First-principles data

RPBE gives intermetallic Ni13Pt11(0001) (P-3m1, trigonal) (remark: on the Ni3Pt side of (0001), O next to Ni, H to Pt) a DFT-RPBE H2O dissociation barrier starting from the gas-phase molecule of 0.54 eV, a RPBE energy barrier for H2O dissociation from the molecularly adsorbed state of 0.70 eV, a RPBE transition-state energy for H2O dissociation of 0.54 eV and a RPBE dissociative adsorption energy of H2O (adjacent fragments) of 0.03 eV.

RPBE gives intermetallic Ni2ZnAl(1 1 0) (Fm-3m, cubic) (remark: on (110), O next to Al, H to Ni) a DFT-RPBE H2O dissociation barrier starting from the gas-phase molecule of 0.41 eV, a RPBE energy barrier for H2O dissociation from the molecularly adsorbed state of 0.63 eV and a RPBE transition-state energy for H2O dissociation of 0.41 eV.

RPBE gives intermetallic TaW2Pd(0 0 1) (P4/nmm, tetragonal) (remark: on (001), next to Pd) a DFT-RPBE H2O dissociation barrier starting from the gas-phase molecule of 1.01 eV, a RPBE energy barrier for H2O dissociation from the molecularly adsorbed state of 1.14 eV and a RPBE transition-state energy for H2O dissociation of 1.01 eV.

RPBE predicts that V24Si24SbAs22Te(0 0 1) (P4mm, tetragonal) (remark: on the As side of (001), O next to V, H to As) has a DFT-RPBE H2O dissociation barrier starting from the gas-phase molecule of 1.31 eV, a RPBE transition-state energy for H2O dissociation of 1.31 eV and a RPBE dissociative adsorption energy of H2O (adjacent fragments) of 0.98 eV.